Calculated properties

(W_Ga + H) near the a-SiO$_2$/a-InGaZnO$_4$ interface (model 2), 1.8 Å into the amorphous InGaZnO4 from interface 1 | TASK (remark: one site in one model; the glass itself may hold the carrier; the passivant doesn't stay bonded at the defect; includes a wider rearrangement of the stack; an unsure charge correction; not checked against measurements) | +4/+2 trap level above the valence band edge of amorphous InGaZnO$_4$: 2.17 eV
pristine NiAl(110), ordered monolayer of the phosphonic acid C4H11O3P (R-PO(OH)2 → RPO3H* + ½ H2, R = butyl), 4.33 molecules per nm², 1 per cell | rev-vdW-DF2 (remark: not checked against measurements) | ΔE$_{rxn}$ per molecule (vs uncoated surface + gas, negative if favourable): -2.60 eV | monolayer formation energy per unit area from the uncoated surface and the gas (negative if favourable): -11.3 eV/nm² | bare-surface work function Φ$_0$: 4.97 eV
the gas-phase dissociative ionization e⁻ + B(NH2)(NHtBu)2 → B(NH2)(NHtBu)⁺ + NHtBu + 2 e⁻ | r²SCAN-D4//ωB97X-D3(BJ) (remark: not checked against measurements) | thermochemical onset at 0 K: 9.95 eV
wurtzite BeO (space group P6$_3$mc), bismuth-for-beryllium substitution (Bi$_{Be}$) | DD-RSH-CAM | emission FWHM at 300 K for hole capture in charge state 0: 0.89 eV
α-Ga2O3 (space group R-3c), interstitial Ag | DD-RSH-CAM | d$_{min}$(Ag–O), q = +4: 1.93 Å | d$_{min}$(Ag–O), q = +3: 2.03 Å | d$_{min}$(Ag–O), q = +2: 2.09 Å | d$_{min}$(Ag–O), q = +1: 2.19 Å
commensurately grown Si$_{0.5}$Ge$_{0.5}$ on the (001) surface of silicon, Ge atom (bonded to 1 Si at 2.41 Å and 2 Ge at 2.45 to 2.52 Å; 2.1 Å from the defect's centre; 6.2 Å into the Si0.5Ge0.5 from the interface) at a Si vacancy (charge -1; spin moment 1 μB; 4.9 Å into the Si0.5Ge0.5 from the interface) in a stack | PBEsol ΔSCF on HSE06 geometries (remark: atoms' shifts narrowly missed their lab check; one small model of the interface; the mean of any spin-split line) | Ge 2p core-level shift (CLS) referenced to the same atom in the defect-free cell: -0.66 eV
loss of one H atom from adsorbed CH$_3$NCH$_2$ to the Co/Si-terminated CoSi$_2$(110) surface, leaving CH$_3$NCH* and H* | harmonic transition-state theory on RPBE//rev-vdW-DF2 | lg(k$_{fwd}$/s⁻¹) at 200 °C: 7.0 | lg(k$_{fwd}$/s⁻¹) at 300 °C: 8.0 | lg(k$_{fwd}$/s⁻¹) at 400 °C: 8.8 | common logarithm of the rate constant of the back reaction in s⁻¹ per site, at 300 °C and unit coverages: 9.2 | common logarithm of the reaction probability per molecule striking the surface from the gas at 300 °C: -0.4
excess sulfur atom in a-Ti$_{42}$Si$_8$N$_{50}$, in one cell, at the most stable site, with nearby atoms Ti 2.35, Ti 2.40, Ti 2.46, Ti 2.48, Si 2.61 Å away, without zero-point energy | PBEsol on rescaled r²SCAN geometries (remark: not checked against measurements; the glass itself settled at a site, which makes this unsure; a most stable site has a host atom moved to another place, and a lower one may have been missed; a learned potential made the glass) | solution energy per atom at the energetically most favourable site, relative to spin-triplet S$_2$(g): -2.88 eV